Computed values

When the etch step (*O)3Si(OH) + HF(g) + H2O(g) → (*O)3SiF + H2O(g) + H2O(g) (HF replacing OH, with H2O as the proton's relay) on amorphous SiO2 with a free OH density of 1.4 nm⁻² (reaction site: Si, initial bonds to O: 1.62, 1.64, 1.64 and 1.66 Å, bond broken: 1.62 Å, cell area: 1.45 nm²) is calculated with HSE06-D3(BJ)//r²SCAN+rVV10 (remark: r2SCAN+rVV10 missed its lab check on barriers; one patch of a glass that a learned potential made; one site of one small amorphous model; other bonds change too; the surface is metastable, as it has a lower form), the energy of the transition state with respect to the infinitely separated reactants is -0.32 eV, the E_a,rev (from adsorbed products) is 0.78 eV and the overall energy barrier (largest increase from any state to a subsequent one, including desorption) is 0.71 eV.

When layered hexagonal (held flat) AlN with B on 8.33% of the cation sites (clamped to the wurtzite phase's (0001) plane at -1% biaxial strain, one quasi-random Al44B4N48 cell) is calculated with r²SCAN+rVV10 (remark: not checked against measurements), the a is 3.031 Å and the unit-cell parameter c is 4.657 Å.

When the reaction HBr + In(OH)2(SbH2)(H2O) → InBr(OH)2(H2O) + SbH3 in aqueous solution (purely implicit solvation in pure water, undissociated molecules at 1 M) is calculated with PBE0-D3(BJ)/SMD//B3LYP-D4 (remark: checked against only a few measurements), the change in Gibbs energy on reaction at 25 °C is -42.6 kJ mol⁻¹.

When a free-standing θ-Al2O3(010) slab (C2/m) with 5 cation layers (indexed with a = 11.8 Å, b = 2.9 Å, c = 5.6 Å, no adsorbates) is calculated with r²SCAN+rVV10 (remark: not checked against measurements; it may have no barrier to the lower form; only metastable), the in-plane polar displacement of cations relative to anions at the film centre (magnitude) is 0.062 Å and the unsigned cation–anion polar displacement along the film normal at mid-thickness is 0.009 Å.

When the reaction Ru(dmbd)(CO)2* → Ru(CO)2* + dmbd* on Ru/Si-terminated CsCl-type RuSi(110) (dmbd: 2,3-dimethylbutadiene) is calculated with harmonic transition-state theory on RPBE//rev-vdW-DF2 (remark: the saddle has no imaginary mode on a rigid slab), the log10 of the forward rate constant in s⁻¹ at 200 °C is -1.3, the log10 of the forward rate constant in s⁻¹ at 300 °C is 1.2, the log10 of the forward rate constant in s⁻¹ at 400 °C is 2.9 and the log10(k_rev/s⁻¹) at 300 °C, per site at unit coverages is 4.4.

When interstitial Cu in wurtzite GaN in P63mc (charge +1, no free-carrier scattering, 1e20 defects/cm³, averaged over directions) is calculated with HSE06 (partly with r²SCAN force constants) + T-matrix and Boltzmann transport (remark: the same calculation in r2SCAN missed its lab check on dopants that give free carriers; the defect's scattering is probably a little low), the relative decrease in lattice thermal conductivity κ_L at room temperature is 53 % and the defect-induced thermal resistivity at room temperature is 4.7 m K/kW.

When the bond scission of adsorbed AlHF that gives AlF* and H* on iridium (111) is calculated with rev-vdW-DF2 (remark: this method puts whole depositions too far uphill; a bond is so stretched that an adsorbate may be little more than its pieces), the reaction energy with each species adsorbed separately is 0.08 eV.

When LaPd2Ga in Pnma (r2SCAN structure, axes c < b < a) is calculated with r²SCAN + spin-orbit coupling, the G/A (ballistic) across (001) is 0.266 ×10¹⁵ S/m², the G/A (ballistic) across (100) is 0.263 ×10¹⁵ S/m², the G/A (ballistic) across (010) is 0.337 ×10¹⁵ S/m², the G/A (ballistic) across (110) is 0.313 ×10¹⁵ S/m², the G/A (ballistic) across (101) is 0.270 ×10¹⁵ S/m² and the G/A (ballistic) across (011) is 0.305 ×10¹⁵ S/m².

We ran RPBE ΔSCF on r²SCAN+rVV10 geometries on a C atom (bonded to 2 H, C and Cu) of gaseous (hexafluoroacetylacetonato)(vinyltrimethylsilane)copper (Cu(hfac)(vtms)) (one molecule in free space) (remark: its lab check passed, but lacked some of these elements) and found that its C 1s XPS binding energy on the vacuum scale with single-line experimental calibration is 290.53 eV and its shift in C 1s core ionisation energy relative to carbon attached to 4 H in CH4 gas is -0.31 eV.

We ran RPBE on r²SCAN geometries on the γ-line for a rigid shift of 1/3[11-20] on the (0001) plane of tungsten monocarbide in P-6m2, hexagonal (remark: not checked against measurements) and found that its unstable stacking-fault energy, also relaxed sideways is 2685 mJ/m².

When the aqueous cleavage of the Si-C bond of Si(OH)3-CH2SiH3 (a cluster model of SiC or SiCO) by HF with H3O⁺ (3 further explicit waters, etchant at 1 mol/L, its parts already together, dissociative path) is calculated with ωB97M-V/SMD//B3LYP-D4 (remark: this method missed its lab check; no saddle was found, so a constrained structure stands in for it; in ωB97M-V/SMD it lies below a neighboring minimum, so is no barrier from that side), the free energy of TS3 with respect to the isolated reactants at 25 °C for Si–F bond formation with 2 hydrogen transfers is 114.7 kJ mol⁻¹.

We ran RPBE//rev-vdW-DF2 on the reaction CH3C(CH2)C(CH3)CH3* → dmbd* + H* on Ru(0001) (dmbd: 2,3-dimethylbutadiene) (remark: not checked against measurements) and found that its reaction energy with each species adsorbed separately is -0.55 eV.

We ran PBE0-D3(BJ) on the gas-phase reaction V(OiPr)4 + H2O → V(OH)(OiPr)3 + iPrOH and found that its imaginary frequency of the transition state (absolute value) is 836 cm-1, its interatomic distance between oxygen and hydrogen in the transition state, for the bond that breaks is 1.273 Å, its interatomic distance between vanadium and oxygen in the transition state, for the bond that breaks is 2.014 Å, its length of the incipient O-H bond at the first-order saddle point is 1.141 Å and its length of the incipient V-O bond at the first-order saddle point is 2.037 Å.

We ran binary-encounter-Bethe (BEB) theory on Hartree-Fock orbitals with an ωB97M-V threshold on gaseous WF5(OiPr) (name: pentafluoro(isopropoxo)tungsten) (remark: not checked against measurements; Hartree-Fock's electronic state may differ from DFT's) and found that its Maxwell-averaged electron ionisation rate coefficient ⟨σv⟩ at T_e = 2 eV is 7.3e-17 m³/s, its Maxwell-averaged electron ionisation rate coefficient ⟨σv⟩ at T_e = 3 eV is 9.3e-16 m³/s, its Maxwell-averaged electron ionisation rate coefficient ⟨σv⟩ at T_e = 5 eV is 9.3e-15 m³/s and its Maxwell-averaged electron ionisation rate coefficient ⟨σv⟩ at T_e = 10 eV is 7e-14 m³/s.

When the 12-formula-unit anatase TiO2 cell containing 1 Zn_Ti and 1 oxygen vacancy (V_O) (lowest-energy arrangement identified, zero stress, space group Cm (No. 8)) is calculated with r²SCAN+rVV10 (remark: not checked against measurements), the relative contribution of O orbitals to the VB edge is 0.81, the relative contribution of Zn orbitals to the VB edge is 0.12, the relative contribution of Ti orbitals to the VB edge is 0.07, the CBM Ti fraction is 0.94 and the CBM O fraction is 0.06.

When the gas-phase reaction MoO2Br2 + Si(NH2)4 → MoO(OSi(NH2)3)(NH2)Br2 (second reactant: a molecular model of an amino group; surface modeled: silicon nitride) is calculated with ωB97M-V//ωB97X-D3(BJ) (ωB97X-V for some structures) (remark: not checked against measurements; another of the model's groups binds in the highest saddle, which may lie too low), the ΔH‡ (298 K, singlet path, vs. separated reactants) is -12.3 kJ mol⁻¹.

When Al(N(CH3)2)3* + RhF6* → Al(N(CH3)2)3F* + RhF5* on the Al/Rh-terminated RhAl(110) surface is calculated with r²SCAN+rVV10//rev-vdW-DF2 (remark: this method puts whole depositions too far uphill), the reaction energy with each species adsorbed separately is -4.07 eV.

We ran PBE0-D3(BJ) on the gas-phase reaction BMe3 + H2O → BMe2(OH) + CH4 (remark: not checked against measurements; the barrier from the reactants' complex may be much higher) and found that its enthalpy of activation, ΔH‡, at T = 298 K for a single step, with separated reactants as the zero of enthalpy is 76.0 kJ mol⁻¹ and its ΔS^‡ of the elementary step at 298 K and 1 bar, vs. separated reactants is -163 J/(mol K).

When an O atom (bonded to 4 In at 2.10 to 2.26 Å) (the higher in coupling of 2 such) in amorphous InGaZnO_x (In/Ga/Zn molar ratio 10/1/1) (quenched sample no. 3, free of defects) is calculated with LAK on r²SCAN geometries (remark: such values missed their lab check; a learned potential made the glass), the C_Q(¹⁷O) is 2.00 MHz.

We ran r²SCAN on a Zn atom (bonded to 4 O; 2.48 Å from the defect) at interstitial H (charge +1; as a hydroxyl; nearest metals Zn at 2.5 Å, Zn at 2.7 Å, Zn at 2.8 Å, Ga at 2.8 Å and Ga at 3.1 Å) in amorphous Ga-Zn oxide (Ga:Zn = 1:2) (remark: not checked against measurements; a learned potential made the glass; includes a lasting rearrangement of the glass; without the cell's charged background, about 0.2 eV higher per unit of positive charge; with the core hole its sign may differ) and found that its initial-state chemical shift of the Zn 1s binding energy from its mean in the defect-free film is -0.18 eV and its ΔE_B(Zn 1s, initial state) with respect to the same site in the defect-free cell is -0.14 eV.

We ran HISS + one-dimensional multiphonon theory with HSE06 coupling on Ni on Si's site in 4H-SiC in P63mc (on the hexagonal site of Si, net spin 2 μB at charge 0 and 3 μB at charge -1) (remark: from an extrapolated curve; other routes probably dominate; such values missed their lab check badly, and real capture can be far faster) and found that its hole-capture cross section of the -1 charge state at room temperature, direct multiphonon process is 9.6e-16 cm².

When a Zn atom (bonded to 4 O; 3.98 Å from the defect) at an O vacancy (charge 0; the missing O was bonded to 2 Ga and 1 Zn; nearest metals Ga at 1.4 Å, Ga at 1.5 Å, Zn at 2.1 Å, Ga at 2.8 Å and Ga at 3.7 Å) in amorphous InGaZnO_x (In/Ga/Zn molar ratio 2/1/1) is calculated with LAK on r²SCAN geometries (remark: such values missed their lab check; a learned potential made the glass), the ⁶⁷Zn quadrupolar coupling constant C_Q is 29.6 MHz.

We ran HSE06 on r²SCAN geometries on a vacant Ga site at the As-core 30° Shockley partial dislocation in gallium monoarsenide in F-43m, cubic (Burgers vector 1/6⟨112⟩, line along ⟨110⟩, glide plane (111), core structure: glide set, with its core atoms paired along the line, one defect per 16.0 Å of line) (remark: not checked against measurements) and found that its most stable charge state at the dislocation core with the Fermi level at mid-gap is -2 e, its thermodynamically stable defect charge state in bulk, midgap Fermi level is -2 e, its charge transition level ε(+3/+1) in the bulk, relative to the VBM is 0.19 eV, its charge transition level ε(+1/-2) in the bulk, relative to the VBM is 0.51 eV and its charge transition level ε(-2/-3) in the bulk, relative to the VBM is 0.71 eV.

We ran r²SCAN on r²SCAN+rVV10 geometries on intact adsorbed H2O on bare NiAl(110) (coverage 1.08 per nm²) and found that its work function (WF) of the surface with the adsorbed species is 4.07 eV.

When t-phase (P42/nmc) HfO2 with Sn dopants on 3.12% of cation sites and non-charge-compensating vacancies on 1.56% of O sites (stress-free, Hf31SnO63 SQS supercell, one configuration) is calculated with LDA (remark: not checked against measurements), the min(a_pc, b_pc, c_pc) is 5.008 Å, the middle pseudocubic lattice parameter is 5.008 Å and the maximum pseudocubic lattice parameter is 5.109 Å.

We ran HISS on oxygen vacancy with 2 incorporated hydrogen atoms near the interface of amorphous HfO2 on amorphous In3GaZn2O8 (a-In3GaZn2O8 side of interface 1, d = 0.5 Å) (remark: one site in one model; shallow levels aren't counted; the passivant doesn't stay bonded at the defect; a nearby site is lower; a lower state of another sort isn't counted; includes a wider rearrangement of the stack) and found that its stable charge state at the a-In3GaZn2O8 VBM is 4 e and its stable charge q with the Fermi energy at the amorphous In3GaZn2O8 conduction-band edge is 2 e.

When the aqueous conversion of [GeCl(H2O)2]⁺ (trigonal pyramidal, singlet) to [GeCl(H2O)4]⁺ (square pyramidal, singlet) (balanced with H2O(l)) is calculated with LC-ωPBE-D3(BJ)/SMD//B3LYP-D4 with no outer waters (remark: not checked against measurements), the standard free energy change ΔG° at 25 °C is 29.0 kJ mol⁻¹.

When a Cl atom (bonded to 3 Co of the surface) of reacted HCl (split into Cl (on Co) and H (on Co)) on clean Co(0001) surface (at a coverage of 1.19/nm²) is calculated with r²SCAN+rVV10 (remark: other products may be lower), the distance from Cl to the nearest surface Co atom is 2.32 Å, the longest Cl–Co bond length to the surface is 2.34 Å and the height above the topmost non-hydrogen atom of the adsorbate-free surface is 1.9 Å.

We ran r²SCAN+rVV10 on acetylacetone (enol) adsorbed on hydroxylated wurtzite ZnO(10-10), with 3.0 terminal OH, 3.0 bridging OH and 3.0 H2O per nm² (coverage 0.75 per nm², reacted: split into C5H7O2 (on Zn) and H (on O), 1 O-H bond opened) (remark: not checked against measurements; other products may be lower) and found that its reactive adsorption energy from the gas (negative if exothermic) is -0.86 eV.

We ran HSE06 on r²SCAN geometries on an O atom (bonded to 2 Ga and 1 Zn; 3.27 Å from the defect) at an O vacancy (charge +2; the missing O was bonded to 1 In, 1 Ga and 2 Zn; nearest metals Ga at 2.4 Å, In at 2.5 Å, Zn at 2.5 Å, Zn at 2.8 Å and Ga at 3.2 Å) in underdense amorphous InGaZnO4 of density 5.53 g/cm³ (remark: such values missed their lab check; a learned potential made the glass) and found that its C_Q(¹⁷O) is 4.97 MHz.

We ran optB88-vdW//r²SCAN+rVV10 on the reaction O-[C3H7Cl2Si]* + HfCp(NMe2)3 → O-Hf(C5H5)(NMe2)2* + [C3H7Cl2Si]NMe2 (HfCp(NMe2)3 = (cyclopentadienyl)tris(dimethylamido)hafnium) at a full inhibitor layer of trichloro(propyl)silane (bound by Si(nPr)Cl3 + H* → SiC3H7Cl2* + HCl; 2.5 per nm²) on non-crystalline HfO2 with 6.7 surface OH groups per square nanometer (cell footprint 1.19 nm²) (remark: not checked against measurements; from a constrained structure, not a true saddle; one patch of a glass that a learned potential made) and found that its energy of the transition state with respect to the separated reactants is 2.46 eV and its ΔE‡ (from the adsorbed state) is 3.54 eV.

We ran ωB97M-V/SMD//B3LYP-D4 on the reaction H2O2 + GeH4 → H2O + GeH3(OH) in aqueous solution (purely implicit solvation in pure water, undissociated molecules at 1 M) (remark: checked against only a few measurements) and found that its change in Gibbs energy on reaction at 25 °C is -356.0 kJ mol⁻¹ and its electronic reaction energy is -372.4 kJ mol⁻¹.